{"compound": "CoCu2Sn", "space_group": "P4mm, tetragonal", "method": "PET-OMat-S (machine-learned potential)", "G_Hill [GPa]": 34.11, "Hill-averaged Young's modulus [GPa]": 93.66, "C11 [GPa]": 142.9, "C12 [GPa]": 118.2, "C13 [GPa]": 98.87, "C33 [GPa]": 190.9}
{"compound": "HfNb2CN2", "space_group": "P3m1, trigonal", "method": "SevenNet-0 (machine-learned potential)", "G_Hill [GPa]": 96.75, "Hill-averaged Young's modulus [GPa]": 263.1, "C11 [GPa]": 422.9, "C12 [GPa]": 232.4, "C13 [GPa]": 268.7, "C33 [GPa]": 429.7}
{"compound": "SiGe", "space_group": "Pmma", "method": "DFT-LDA", "G_Hill [GPa]": 56.21, "Hill-averaged Young's modulus [GPa]": 137.1, "Hill-averaged Poisson ratio": 0.219, "empirical-model Hv [GPa]": 8.488, "longitudinal sound velocity vl (polycrystalline) [km s⁻¹]": 6.296}
{"compound": "ordered Cd0.75Mg0.25Se0.5Te0.5", "space_group": "P3m1, trigonal", "method": "SevenNet-l3i5+D3(BJ) (machine-learned potential)", "G_Hill [GPa]": 11.07, "Hill-averaged Young's modulus [GPa]": 30.56, "C11 [GPa]": 57.71, "C12 [GPa]": 38.64, "C13 [GPa]": 30.76, "C33 [GPa]": 67.38}
{"compound": "vacancy-ordered double perovskite Cs2PbCl6", "space_group": "Fm-3m, cubic", "method": "PBEsol+D3(BJ)", "G_Hill [GPa]": 8.97, "Hill-averaged Young's modulus [GPa]": 22.84, "C11 [GPa]": 24.68, "C12 [GPa]": 12.78, "C44 [GPa]": 11.82}
{"compound": "GeSi9", "space_group": "R3m", "method": "PET-OMAD-S (machine-learned potential)", "G_Hill [GPa]": 49.52, "Hill-averaged Young's modulus [GPa]": 124.5, "C11 [GPa]": 158.8, "C12 [GPa]": 53.22, "C13 [GPa]": 44.56, "C33 [GPa]": 167.6}
{"compound": "TaMoC2", "space_group": "P4/mmm, tetragonal", "method": "PET-OMat-S (machine-learned potential)", "G_Hill [GPa]": 162.1, "Hill-averaged Young's modulus [GPa]": 416.7, "C11 [GPa]": 538.2, "C12 [GPa]": 264.5, "C13 [GPa]": 168.6, "C33 [GPa]": 630.1}
{"compound": "SnZnSSe", "space_group": "P4/mmm", "method": "PET-OMat-S (machine-learned potential)", "G_Hill [GPa]": 28.27, "Hill-averaged Young's modulus [GPa]": 72.27, "C11 [GPa]": 100.1, "C12 [GPa]": 48.74, "C13 [GPa]": 24.74, "C33 [GPa]": 95.50}
{"compound": "Sn3SSe2", "space_group": "Immm", "method": "GGA-PBE", "G_Hill [GPa]": 29.14, "Hill-averaged Young's modulus [GPa]": 73.21, "Hill-averaged Poisson ratio": 0.256, "longitudinal sound velocity vl (polycrystalline) [km s⁻¹]": 3.978, "transverse elastic wave velocity in the polycrystal [km s⁻¹]": 2.277, "θD from elastic constants [K]": 251.4}
{"compound": "ordered CdS0.2Se0.4Te0.4", "space_group": "R3m, rhombohedral", "method": "GGA-PBEsol", "remark": "doubtful", "G_Hill [GPa]": 13.97, "Hill-averaged Young's modulus [GPa]": 38.19, "C11 [GPa]": 69.55, "C12 [GPa]": 39.41, "C13 [GPa]": 33.61, "C33 [GPa]": 77.78}
{"compound": "ordered Cd0.25Zn0.75S", "space_group": "P-43m, cubic", "method": "Stillinger-Weber (force field)", "G_Hill [GPa]": 35.67, "Hill-averaged Young's modulus [GPa]": 93.93, "C11 [GPa]": 123.1, "C12 [GPa]": 66.64, "C44 [GPa]": 41.71}
{"compound": "Mg5ZnS6", "space_group": "Cmmm, orthorhombic", "method": "MACE-MPA-0 (machine-learned potential)", "G_Hill [GPa]": 46.75, "Hill-averaged Young's modulus [GPa]": 115.4, "Hill-averaged Poisson ratio": 0.234, "longitudinal sound velocity vl (polycrystalline) [km s⁻¹]": 6.714, "transverse elastic wave velocity in the polycrystal [km s⁻¹]": 3.955, "θD from elastic constants [K]": 502.0}
{"compound": "MoPtSi", "space_group": "F-43m, cubic", "method": "MACE-MPA-0 (machine-learned potential)", "G_Hill [GPa]": 18.51, "Hill-averaged Young's modulus [GPa]": 53.97, "C11 [GPa]": 218.7, "C12 [GPa]": 209.9, "C44 [GPa]": 42.86, "Hill-averaged Poisson ratio": 0.458}
{"compound": "Pb2HfTiO6", "space_group": "P4mm", "method": "SevenNet-0 (machine-learned potential)", "G_Hill [GPa]": 43.00, "Hill-averaged Young's modulus [GPa]": 112.8, "relative total energy (P4/mmm phase taken as zero) [meV atom⁻¹]": -39.76}
{"compound": "ordered Mg0.5Hg0.5Se0.5Te0.5", "space_group": "P3m1, trigonal", "method": "GGA-PBEsol", "G_Hill [GPa]": 12.03, "Hill-averaged Young's modulus [GPa]": 33.01, "C11 [GPa]": 59.01, "C12 [GPa]": 36.38, "C13 [GPa]": 30.93, "C33 [GPa]": 71.28}
{"compound": "CrFeB8", "space_group": "P2/m, monoclinic", "method": "MACE-MPA-0 (machine-learned potential)", "G_Hill [GPa]": 201.2, "Hill-averaged Young's modulus [GPa]": 485.4}